First-principles data

At the DFT (r2SCAN) level, P diffusion along the (21-31) twin boundary in hcp Ru (remark: this method missed its lab check) shows an E$_{m}$(P_i) along [$\bar{1}$2$\bar{1}$$\bar{3}$], interstitial or interstitialcy of 1.45 eV and a migration barrier of the P interstitial or interstitialcy (in the plane, perpendicular to [-12-1-3]) of 2.19 eV.